DFT results

[r²SCAN+SOC] monoclinic Sc8C5 (space group No. 12), Sc-site Hf (site 2 of 3), 1 out of 16: substitutional energy = -0.23 eV
[r²SCAN] orthorhombic Na2SnBr4 (space group No. 65), Sn-site Pb, 1 out of 4: substitutional energy = -0.75 eV
[MACE-MPA-0+D3(BJ) (machine-learned potential)] orthorhombic copper germanate, O-site Cl (3-fold site), 1 out of 24 (remark: not the ground state): substitutional energy = 1.19 eV
[r²SCAN] CsAu3S2 (space group P-3m1), Cl substituting for S, 1 in 12: substitutional energy = 0.67 eV
[r²SCAN+rVV10] monoclinic CsHPtF6 (space group No. 5), Pt-site Fe, 1 out of 4: substitutional energy = -3.63 eV
[LDA] Ga4NPAs2 (space group Amm2), Te substituting for As, 1 in 8 (remark: doubtful: it includes the strain energy of another functional's geometry): substitutional energy = 0.25 eV
[HSE] L12 NbRu3 (space group No. 221), Ru-site Sc, 1 out of 24 (remark: doubtful: it includes the strain energy of another functional's geometry): substitutional energy = 0.14 eV
[GGA-PBEsol] RuO2 (space group C2/m), N substituting for O (site 1 of 3), 1 in 24: substitutional energy = 2.08 eV